- O$_{2}$ interstitial in amorphous In-Ga oxide with a cation ratio of In:Ga = 2:1, located by a void, where at net charge 0 it sits as triplet molecular O$_{2}$, one end forming a 2.46 Å In–O bond and the other O free of metal bonds, electron chemical potential at the CBM, referred to gaseous O$_{2}$: HISS (remark: a learned potential made the glass; not checked against measurements, and a related check on crystals missed; without dispersion; one site in one model) formation energy in charge state 0 2.47 eV, formation energy in charge state -1 0.38 eV, formation energy in charge state -2 -0.95 eV
- a vacancy on an inner site of S in free-standing monolayer TiS3: dielectric-dependent range-separated hybrid r²SCAN (remark: a charge is only barely stable) most stable charge state for E$_{F}$ at midgap 1 e, most positive stable charge state 2 e, minimum stable defect charge q$_{min}$ 0.00 e
- the reaction SiH2OC(CH3)(CHC(CH3)(O))* → SiHOC(CH3)(CHC(CH3)(O))* + H* on Co/Si-terminated CoSi(100): optB88-vdW//rev-vdW-DF2 (remark: the same calculation in rev-vdW-DF2 missed its lab check; the top lies below the separated reactants or products) forward activation barrier from the adsorbed reactant 0.29 eV
- cubic Au [Fm$\bar{3}$m], freestanding nanowire (growth direction [110], diameter 0.73 nm), temperature 300 K, axial current flow, 7 atoms in the 1D unit cell: PBEsol on rescaled r²SCAN geometries (remark: not checked against measurements) ballistic conductance for a Fermi level shift of -0.2 eV 4.95 G₀, ballistic conductance for a Fermi level shift of -0.1 eV 5.00 G₀, ballistic conductance for a Fermi level shift of +0.1 eV 5.92 G₀, ballistic conductance for a Fermi level shift of +0.2 eV 6.05 G₀
- amorphous In-Zn oxide (In:Zn = 1:2), O atom (bonded to 3 In and 1 Zn; 2.43 Å from the defect) at an O vacancy holding two H (charge +2; as one H on metal and a hydroxyl; the missing O was bonded to 2 In and 2 Zn; nearest metals Zn at 2.0 Å, In at 2.1 Å, In at 2.6 Å, Zn at 3.0 Å and Zn at 3.0 Å): HSE06 on r²SCAN geometries (remark: such values missed their lab check; a learned potential made the glass) electric quadrupole coupling constant C_Q of the O-17 nucleus 2.96 MHz
- MoO$_{2}$Cl$_{2}$/MoSi$_{2}$(110) (tetragonal phase, Mo/Si-terminated): detailed balance with unit sticking on r²SCAN+rVV10//rev-vdW-DF2 (remark: the same calculation in rev-vdW-DF2 missed its lab check on binding energies) log10 k$_{des}$ (s⁻¹) at 200 °C -22.6, log10 k$_{des}$ (s⁻¹) at 300 °C -15.4, log10 k$_{des}$ (s⁻¹) at 400 °C -10.4
- the gas-phase dissociative electron attachment e⁻ + CaI → Ca + I⁻: PBE0-D3(BJ)//ωB97X-D3(BJ) (remark: not checked against measurements) minimum energy thermochemically required for the reaction at 0 K -0.02 eV
- the aqueous cleavage of the Si-C bond of SiF3-CH3 (a cluster model of a low-k organosilicate) by water, 2 further explicit waters, in pure water, associative path: DLPNO-CCSD(T)/CBS//B3LYP-D4 plus ωB97M-V/SMD solvation (remark: this method missed its lab check; the change with temperature is unreliable) log10(k$_{Eyring}$/s⁻¹) per bond at 80 °C in pure water -14.3, log10(k$_{Eyring}$/s⁻¹) per bond at 160 °C in pure water -11.0
- pristine Mo(110), tricarbonyl(trimethylenemethane)ruthenium adsorbed on a full inhibitor layer of pyridine (bound by pyridine → C5H4N* + ½ H2; 4.6 per nm²), less one molecule per cell,, 1.54 nm² surface unit cell: transition-state theory on r²SCAN+rVV10 (remark: not checked against measurements; with estimated vibrations) activation energy for molecular desorption from the Arrhenius equation at 250 °C 0.47 eV, log10 A (s⁻¹), molecular desorption, 250 °C 17.6, base-10 logarithm of the rate constant for desorption of the intact molecule in s⁻¹ at 150 °C 11.9, base-10 logarithm of the rate constant for desorption of the intact molecule in s⁻¹ at 250 °C 13.0
- amorphous Si2N2O with 1.7 NH2, 3.4 OH and 3.4 NH per nm², reaction N-H* + HfCl4 → N-HfCl3* + HCl, 1.18 nm² cell: rev-vdW-DF2//r²SCAN+rVV10 (remark: r2SCAN+rVV10 missed its lab check on barriers; a lower path may exist; includes a surface proton's move; its edge-sharing tetrahedra may be unusually reactive; one patch of a glass that a learned potential made; the slab has a lower form) transition-state energy relative to the adsorbed state 1.60 eV
- gaseous InMe3(NHMe2), name: (dimethylamine)trimethylindium: binary-encounter-Bethe (BEB) theory on Hartree-Fock orbitals with an ωB97M-V threshold (remark: not checked against measurements) total ionization cross section at an incident electron energy of 10 eV 0.643 Å², total ionization cross section at an incident electron energy of 12 eV 1.51 Å², total ionization cross section at an incident electron energy of 15 eV 3.33 Å², total ionization cross section at an incident electron energy of 20 eV 7.95 Å², total ionization cross section at an incident electron energy of 30 eV 14.6 Å², total ionization cross section at an incident electron energy of 50 eV 20.4 Å²
- gas-phase reaction Al(iBu)3 + H2O → Al(iBu)2(OH) + isobutane: transition-state theory on PBE0-D3(BJ) (remark: not checked against measurements; the reactants first form a complex; the barrier from the reactants' complex may be much higher) log10(k′/s⁻¹), with k′ the pseudo-first-order rate constant at 100 Pa co-reactant and 200 °C 4.5, log10(k′/s⁻¹), with k′ the pseudo-first-order rate constant at 100 Pa co-reactant and 300 °C 4.2, log10(k′/s⁻¹), with k′ the pseudo-first-order rate constant at 100 Pa co-reactant and 400 °C 4.0
- gaseous RhCl2(NH2), name: amidodichlororhodium: PBE0-D3(BJ)//ωB97X-D3(BJ) (remark: not checked against measurements; a ground state's spin is unsure) vertical ionisation energy (VIE) 9.08 eV, adiabatic ionization energy 9.00 eV, EA_v 2.05 eV, adiabatic electron affinity E$_{ea}$ 2.98 eV
- amorphous In-Ga-Zn oxide (In:Ga:Zn = 1:1:2), Ga atom (bonded to 6 O; 3.80 Å from the defect) at interstitial H (charge +1; as a hydroxyl; nearest metals Zn at 2.2 Å, Zn at 2.5 Å, In at 2.6 Å, In at 2.8 Å and In at 2.8 Å): r2SCAN (remark: such values missed their lab check; a learned potential made the glass) quadrupole interaction constant C_Q of the ⁷¹Ga nucleus -12.0 MHz, asymmetry η$_{Q}$ of the quadrupole coupling tensor 0.87
- amorphous In-Ga-Zn-O (In:Ga:Zn = 1:3:2), O atom (bonded to 2 Ga and 1 Zn at 1.82 to 2.04 Å), pristine, quenched model 2: r2SCAN (remark: such values missed their lab check; a learned potential made the glass) electric quadrupole coupling constant C_Q of the O-17 nucleus 5.96 MHz, asymmetry η$_{Q}$ of the quadrupole coupling tensor 0.43
- solid Ga(hfac)3, hypothetical P21/c molecular crystal with 4 formula units in the primitive cell, packing taken from the Cr analog: r²SCAN-D4//rev-vdW-DF2 (remark: the same calculation in rev-vdW-DF2 missed its lab check on differences between like compounds; melting and decomposition are ignored; this method overstates metal-organics' vapor pressures, on average over tenfold; a very soft mode may overstate the entropy and pressure) vapour pressure at 0 °C expressed as log₁₀(p/Pa) -1.7, vapour pressure at 25 °C expressed as log₁₀(p/Pa) 0.3, vapour pressure at 50 °C expressed as log₁₀(p/Pa) 1.9, vapour pressure at 100 °C expressed as log₁₀(p/Pa) 4.6, temperature giving 1 Torr saturation vapor pressure over the solid 326 K
- amorphous SiO2 with 4.1 OH per nm², tricarbonyl(trimethylenemethane)ruthenium adsorbed on a full inhibitor layer of HCOOH (bound by HCOOH + OH* → CHO2* + H2O; 4.1 per nm²), less one molecule per cell,, 1.45 nm² cell: HSE06-D3(BJ)//r²SCAN+rVV10 (remark: not checked against measurements; one patch of a glass that a learned potential made; the slab has a lower form) molecular adsorption energy (negative if bound) -0.59 eV
- gas-phase ion-pair formation e⁻ + MoO2(NEtMe) → MoO2⁻ + NEtMe⁺ (rearranged) + e⁻: r²SCAN-D4//ωB97X-D3(BJ) (remark: not checked against measurements) minimum energy thermochemically required for the reaction at 0 K 7.18 eV
- *CH$_{3}$N(CH$_{2}$)CH$_{2}$CHN(C)CH$_{3}$ → *CH$_{3}$N(C)CHCH$_{2}$N(CH$_{2}$)CH$_{2}$ + *H on the Al/Co-terminated CoAl(110) facet: rev-vdW-DF2 stretched C-H bond length in the TS geometry (bond breaking) 1.52 Å, magnitude of the imaginary frequency at the transition state in the rigid-slab approximation 828 cm⁻¹, net QTAIM charge on the adsorbate in the transition state -1.59 e, E$_{ZPE}$(TS) − E$_{ZPE}$(IS) -0.17 eV
- monoclinic Hf1 O4 Zr1 [Pc], F substituting for O, polar orthorhombic phase, Hf and Zr in alternate (001) planes, charge 0, spin 1/2, on the O site with 1 Hf and 2 Zr at a mean 2.11 Å, about C1 symmetry, nucleus: Zr with 6 O at 2.11 to 2.39 Å and 1 F at 2.20 Å, with the most spin: r²SCAN on HSE06 geometries N↑ − N↓ in the atom's Voronoi cell 0.417 electrons
- amorphous In-Ga oxide (In:Ga = 3:1), O atom (bonded to 4 In at 2.12 to 2.27 Å), defect-free, quenched sample 4: HSE06 on r²SCAN geometries (remark: such values missed their lab check; a learned potential made the glass) electric quadrupole coupling constant C_Q of the O-17 nucleus 2.33 MHz
- Al (fcc) sigma-3 (112)[1$\bar{1}$0] symmetric tilt grain boundary containing Mg, Al substitutional site, 1.1 Å off the boundary plane, 1 solute/0.78 nm²: r2SCAN (remark: this method missed its lab check) segregation energy from substitutional solution in bulk aluminum (negative when the solute is bound) -0.21 eV
- O interstitial near the amorphous HfO$_{2}$/amorphous InGaZn$_{4}$O$_{7}$ interface, 4.3 Å deep in the a-HfO$_{2}$ layer measured from interface 1, with bonds to 2 Hf and 1 O when charged +2, and to 3 Hf when charged -2: HSE06 (remark: one site in one model) spin-only total magnetic moment of the supercell, charge state 0 0.00 μB, length of the shortest bond formed by the O atom, with O, in the 0 charge state 1.432 Å, Q(O) from IAO analysis, charge state 0 -0.44 e
- the gas-phase oxidative addition Ir(MeCp) + H2O → IrH(MeCp)(OH): ωB97M-V//ωB97X-D3(BJ) (remark: this method missed its lab check on activation energies; strong spin-orbit coupling is left out) enthalpic barrier at 298 K from infinitely separated reactants along the triplet reaction path -29.5 kJ/mol